First-principles data

Calculations on Lu6Se5 [C2/m, monoclinic] (biaxially strained by +1.6% in the (001) plane) with r2SCAN+D3(BJ)-ATM yield an average DOS within approximately ±0.4 eV of the Fermi level of 0.537 states/eV per atom.
Calculations on MgCd2Sn2Se5 [R-3m] (R-3m order with 20% unlike pairs) with optPBE-vdW yield an average DOS within approximately ±0.4 eV of the Fermi level of 0.077 states/eV per atom.
Calculations on ZrMn6AlIn3Sn2 [P-6m2, hexagonal] (spins antiparallel between neighbouring (0001) planes) with PBEsol yield an average DOS within approximately ±0.4 eV of the Fermi level of 1.005 states/eV per atom, a largest local magnetic moment (spin contribution) of 2.296 μ_B and a total energy relative to the ferromagnetically initialized calculation of 41.01 meV per Mn atom.
Calculations on HfIr2VO8 [C222, orthorhombic] with SCAN yield an average DOS within approximately ±0.4 eV of the Fermi level of 0.438 states/eV per atom.
With PBEsol, we obtain for Sc2Pt11AuIn2 [I4/mmm, tetragonal] an average DOS within approximately ±0.4 eV of the Fermi level of 0.540 states/eV per atom.
Calculations on Ti8V3CrIr4 [Pm-3m] with OFR2 yield an average DOS within approximately ±0.4 eV of the Fermi level of 0.723 states/eV per atom, a spin polarization near EF of -57.86 % and a largest local magnetic moment (spin contribution) of 1.752 μ_B.
Calculations on L12 PtNi3 [Pm-3m, cubic] (magnetic ordering: ferromagnetic) with vdW-DF-cx yield an average DOS within approximately ±0.4 eV of the Fermi level of 1.545 states/eV per atom, a spin polarization near EF of -46.73 % and a largest local magnetic moment (spin contribution) of 0.665 μ_B.
Calculations on Ag2HgGeSe2Te2 [Ama2] with HSE06 yield an average DOS within approximately ±0.4 eV of the Fermi level of 0.134 states/eV per atom.